Calculated properties

[DFT-LDA] polar orthorhombic (Pca21) Hf0.5Zr0.5O2 with Sc on 6.25% of the cation sites and P on 6.25% of the cation sites, stress-free, one quasi-random Hf14Zr14Sc2P2O64 cell, single domain, axis 1 the long one and 3 along the polarization as counted from fluorite (remark: not checked against measurements; uncertain, as one strain is very soft; linear only in small strains; functionals disagree widely): piezoelectric modulus d33 = -0.5 pm/V
[r²SCAN+rVV10] polar orthorhombic (Pca21) HfO2 with La on 12.5% of the cation sites and Mo on 6.25% of the cation sites, stress-free, one quasi-random Hf26La4Mo2O64 cell, single domain, axis 1 the long one and 3 along the polarization as counted from fluorite (remark: not checked against measurements; uncertain, as one strain is very soft): piezoelectric modulus d33 = -3.4 pm/V, piezoelectric modulus d31 = -7.4 pm/V, piezoelectric modulus d32 = -0.2 pm/V, piezoelectric modulus d15 = -4.0 pm/V, piezoelectric modulus d24 = 8.2 pm/V
[DFT (PBEsol)] Ba/Ta co-substituted Pca2₁ Hf0.5Zr0.5O2 (Ba on 3.12% of cation sites, Ta on 6.25% of cation sites), no applied stress, random alloy modelled by one Zr15Hf14Ta2BaO64 SQS, single-domain, axis convention: 1 the longest axis, 3 parallel to P on the fluorite-referenced branch (remark: not checked against measurements): piezoelectric modulus d33 = -2.5 pm/V, piezoelectric modulus d31 = -3.5 pm/V, piezoelectric modulus d32 = -2.3 pm/V, piezoelectric modulus d15 = -2.5 pm/V, piezoelectric modulus d24 = 10.3 pm/V, d33,f of a substrate-clamped film along the c axis = -4.36 pm/V
[DFT (PBEsol)] polar o-phase ZrO2 (Pca21, No. 29) with anion-site fractions of 3.12% N and 3.12% Cl, fully relaxed Zr32O60N2Cl2 supercell, single-domain, x_1 along the long axis and x_3 along P, with P referenced to fluorite (remark: not checked against measurements): piezoelectric modulus d33 = -2.3 pm/V, piezoelectric modulus d31 = -2.5 pm/V, piezoelectric modulus d32 = -3.4 pm/V, piezoelectric modulus d15 = -3.8 pm/V, piezoelectric modulus d24 = 8.9 pm/V, d33,f of a substrate-clamped film along the c axis = -4.26 pm/V
[DFT (PBEsol)] Y/Mo co-substituted Pca2₁ HfO2 (Y on 6.25% of cation sites, Mo on 3.12% of cation sites), no applied stress, random alloy modelled by one Hf29Y2MoO64 SQS, single-domain, axis convention: 1 the longest axis, 3 parallel to P on the fluorite-referenced branch (remark: not checked against measurements): piezoelectric modulus d33 = -2.1 pm/V, piezoelectric modulus d31 = -3.7 pm/V, piezoelectric modulus d32 = -2.1 pm/V, piezoelectric modulus d15 = -2.8 pm/V, piezoelectric modulus d24 = 8.3 pm/V, d33,f of a substrate-clamped film along the c axis = -3.86 pm/V
[DFT (PBEsol)] wurtzite GaN with Sr on 4.17% of the cation sites and Ge on 4.17% of the cation sites, stress-free, one quasi-random Ga44Sr2Ge2N48 cell, single domain (remark: the same calculation in r2SCAN+rVV10 missed its lab check): piezoelectric modulus d33 = 3.0 pm/V, piezoelectric modulus d31 = -1.6 pm/V, piezoelectric modulus d15 = -3.8 pm/V, d33,f of a substrate-clamped film along the c axis = 2.12 pm/V
[HSE06 hybrid DFT] Sc/Mo co-substituted Pca2₁ HfO2 (Sc on 12.5% of cation sites, Mo on 6.25% of cation sites), no applied stress, random alloy modelled by one Hf26Sc4Mo2O64 SQS, single-domain, axis convention: 1 the longest axis, 3 parallel to P on the fluorite-referenced branch (remark: not checked against measurements): piezoelectric modulus d33 = -2.6 pm/V, piezoelectric modulus d31 = -9.8 pm/V, piezoelectric modulus d32 = -1.6 pm/V, piezoelectric modulus d15 = -8.7 pm/V, piezoelectric modulus d24 = 4.6 pm/V, d33,f of a substrate-clamped film along the c axis = -4.71 pm/V
[r²SCAN+rVV10] wurtzite GaN with Li on 4.17% of the cation sites and Ta on 4.17% of the cation sites, stress-free, one quasi-random Ga44Li2Ta2N48 cell, single domain (remark: this method missed its lab check): piezoelectric modulus d33 = 3.3 pm/V, piezoelectric modulus d31 = -1.6 pm/V, piezoelectric modulus d15 = -3.2 pm/V, d33,f of a substrate-clamped film along the c axis = 2.42 pm/V
[r²SCAN+rVV10] wurtzite GaN alloyed with Sr and Sn at 8.33% and 8.33% of the cation sites, respectively, single-domain, fully relaxed Ga40Sr4Sn4N48 supercell, one special quasi-random structure (remark: this method missed its lab check): piezoelectric modulus d33 = 3.7 pm/V, piezoelectric modulus d31 = -1.9 pm/V, piezoelectric modulus d15 = -4.6 pm/V, d33,f of a substrate-clamped film along the c axis = 2.50 pm/V
[HSE06 hybrid DFT] Al,Cl-codoped polar orthorhombic Hf0.5Zr0.5O2 (Pca2₁) with Al on 6.25% of cation sites and Cl on 3.12% of anion sites, no applied stress, random alloy modelled by one Hf15Zr15Al2O62Cl2 SQS, single-domain, axis convention: 1 the longest axis, 3 parallel to P on the fluorite-referenced branch (remark: not checked against measurements; uncertain, as one strain is very soft): piezoelectric modulus d33 = -3.3 pm/V, piezoelectric modulus d31 = -13.5 pm/V, piezoelectric modulus d32 = -1.6 pm/V, piezoelectric modulus d15 = -13.6 pm/V, piezoelectric modulus d24 = 2.6 pm/V